Computed values

Calculations on Ga2CuLiSeS3 in No. 8 with DFT-PBEsol (remark: doubtful) yield a ⟨ε∞⟩ of 7.126 and a directionally averaged long-wavelength refractive index of 2.669.
Calculations on AgMgCl3 in No. 162 with hybrid DFT (HSE06) yield a calculated energy band gap of 4.63 eV.
Calculations on Sn4Hg3CdS4 in No. 8 with DFT (r2SCAN) yield a calculated energy band gap of 0.00 eV.
With DFT-PBEsol, we obtain for Ti4SiGe3Te4 in No. 121 a ΔHf of -0.65 eV per atom.